Calculated properties

ordered InSb$_{0.5}$As$_{0.5}$ in Cm, no. 8, R3m-type ordering
functional: MS2
total energy with respect to the Cm-ordered phase: 12.52 meV atom⁻¹

Ge$_{2}$Sb$_{2}$Te$_{5}$ in P$\bar{1}$, no. 2, P$\bar{1}$ atomic arrangement with 50% mixed pairs
functional: PET-MAD-S 1.6 (machine-learned potential)
total energy with respect to the Cm-ordered phase: -0.949 meV atom⁻¹

Ge$_{2}$BiSbTe$_{5}$ in P1, no. 1, P1 atomic arrangement with 44% mixed pairs
functional: LDA
remark: doubtful: it includes the strain energy of another functional's geometry
total energy with respect to the Cm-ordered phase: -2.697 meV atom⁻¹

Sc$_{2}$Nb$_{2}$AuAg in P1, no. 1, P1-type ordering
functional: r2SCAN
remark: doubtful: it includes the strain energy of another functional's geometry
total energy with respect to the Cm-ordered phase: -4.101 meV atom⁻¹

ordered Mg$_{0.5}$Zn$_{0.5}$O in Pmc2$_{1}$, no. 26
functional: PBE
total energy with respect to the Cm-ordered phase: -0.824 meV atom⁻¹

ordered Sn$_{0.125}$Ge$_{0.125}$Si$_{0.75}$ in P1, no. 1, P1 atomic arrangement with 67% mixed pairs
functional: PBEsol
remark: doubtful: it includes the strain energy of another functional's geometry
total energy with respect to the Cm-ordered phase: -0.844 meV atom⁻¹

ordered Cd$_{0.25}$Zn$_{0.75}$O in P1, no. 1, P1 atomic arrangement with 42% mixed pairs
functional: PBE
remark: doubtful: it includes the strain energy of another functional's geometry
total energy with respect to the Cm-ordered phase: -0.055 meV atom⁻¹

Sc$_{2}$AlGaN$_{4}$ in P$\bar{1}$, no. 2, P$\bar{1}$ atomic arrangement with 60% mixed pairs
functional: AM05
total energy with respect to the Cm-ordered phase: -0.394 meV atom⁻¹

ordered WSe$_{1.5}$S$_{0.5}$ in R3m, no. 160
functional: rev-vdW-DF2
total energy with respect to the Cm-ordered phase: -0.342 meV atom⁻¹

Zn$_{4}$S$_{2}$SeTe in P1, no. 1, P1 atomic arrangement with 50% mixed pairs
functional: PET-OMat-S (machine-learned potential)
total energy with respect to the Cm-ordered phase: 6.453 meV atom⁻¹

GeSiN$_{2}$O in Cc, no. 9
functional: MACE-MPA-0 (machine-learned potential)
total energy with respect to the Cm-ordered phase: 6.258 meV atom⁻¹

ZnCd$_{3}$S$_{3}$Se in P1, no. 1, P1 atomic arrangement with 42% mixed pairs
functional: Stillinger-Weber (force field)
total energy with respect to the Cm-ordered phase: -3.514 meV atom⁻¹

ordered CdS$_{0.5}$Se$_{0.5}$ in Pmn2$_{1}$, no. 31
functional: r2SCAN
total energy with respect to the Cm-ordered phase: -0.778 meV atom⁻¹

Li$_{3}$PSeS$_{3}$ in Aem2, no. 39
functional: RPBE
remark: doubtful: it includes the strain energy of another functional's geometry
total energy with respect to the Cm-ordered phase: 0.682 meV atom⁻¹

HfTaC2 in C2/m, C2/m order
functional: rSCAN
remark: doubtful: it includes the strain energy of another functional's geometry
total energy with respect to the Cm-ordered phase: 3.424 meV atom⁻¹

In5NP3As in P1, P1 order
functional: PBEsol
remark: doubtful: it includes the strain energy of another functional's geometry
total energy with respect to the Cm-ordered phase: -0.749 meV atom⁻¹

InGaAlAs$_{3}$ in Pmn2$_{1}$, no. 31
functional: PBE+D3(BJ)
remark: doubtful: it includes the strain energy of another functional's geometry
total energy with respect to the Cm-ordered phase: 8.170 meV atom⁻¹

SnGeSb$_{2}$Te$_{5}$ in P1, no. 1, P1 atomic arrangement with 56% mixed pairs
functional: PBEsol
total energy with respect to the Cm-ordered phase: -1.469 meV atom⁻¹

AlGa3As2Sb2 in P1, P1 order with 46% unlike pairs
functional: LDA
remark: doubtful: it includes the strain energy of another functional's geometry
total energy with respect to the Cm-ordered phase: -9.575 meV atom⁻¹

ordered W$_{0.375}$Mo$_{0.625}$N in C2/m, no. 12
functional: PW91
remark: doubtful: it includes the strain energy of another functional's geometry
total energy with respect to the Cm-ordered phase: 7.436 meV atom⁻¹

In3AlP3As in P1
functional: PBEsol
total energy with respect to the Cm-ordered phase: 0.635 meV atom⁻¹

ordered NbAs$_{0.75}$P$_{0.25}$ in P1, no. 1, P1 atomic arrangement with 38% mixed pairs
functional: SevenNet-0 (machine-learned potential)
total energy with respect to the Cm-ordered phase: -0.341 meV atom⁻¹

ordered W$_{0.5}$Mo$_{0.5}$N in Pmma, no. 51
functional: PET-OMAD-S (machine-learned potential)
remark: doubtful: the cells may differ in a second way, such as a distortion that only some of them made, so their differences needn't come from the stated change
total energy with respect to the Cm-ordered phase: 11.63 meV atom⁻¹

Pt3Se2Te4 in C2/m, C2/m order with 39% unlike pairs
functional: optB88-vdW
remark: doubtful: it includes the strain energy of another functional's geometry
total energy with respect to the Cm-ordered phase: 10.57 meV atom⁻¹

Mg2BrCl3 in P-1
functional: PBE+D3(BJ)
total energy with respect to the Cm-ordered phase: -1.010 meV atom⁻¹

Y$_{2}$GeSiO$_{7}$ in C2/m, no. 12, C2/m atomic arrangement with 100% mixed pairs
functional: PBE
remark: doubtful: it includes the strain energy of another functional's geometry
total energy with respect to the Cm-ordered phase: 0.371 meV atom⁻¹

ordered HgS$_{0.5}$Se$_{0.5}$ in Pmn2$_{1}$, no. 31
functional: PBEsol
total energy with respect to the Cm-ordered phase: -1.028 meV atom⁻¹

PbSiGe$_{2}$ in Pm, no. 6, P1 atomic arrangement with 67% mixed pairs
functional: r2SCAN
total energy with respect to the Cm-ordered phase: 26.80 meV atom⁻¹

ordered Sn$_{0.5}$Si$_{0.5}$C$_{4}$ in P1, no. 1, P1 atomic arrangement with 60% mixed pairs
functional: PBEsol
total energy with respect to the Cm-ordered phase: 24.55 meV atom⁻¹

In$_{2}$GeSiO$_{7}$ in C2/m, no. 12, C2/m atomic arrangement with 0% mixed pairs
functional: MACE-MPA-0 (machine-learned potential)
total energy with respect to the Cm-ordered phase: 1.404 meV atom⁻¹

Zn2VAsO7 in C2/m, C2/m order with 0% unlike pairs
functional: PET-OMat-S (machine-learned potential)
total energy with respect to the Cm-ordered phase: 11.84 meV atom⁻¹

YScN$_{2}$ in C2/m, no. 12
functional: rev-vdW-DF2
remark: doubtful: it includes the strain energy of another functional's geometry
total energy with respect to the Cm-ordered phase: -3.248 meV atom⁻¹